ordered BaZr₀.₅Ti₀.₅O₃ (space group P4mm) was studied in rigid-ion Morse (force field) (remark: doubtful), where its total-energy difference E − E_Fm3̄m equals 7.04 meV/atom. Within HSE06, benitoite-type BaZrSi₃O₉ ((0001) biaxial strain, ε = -4.5%) is found to have a calculated band gap Eg of 6.75 eV.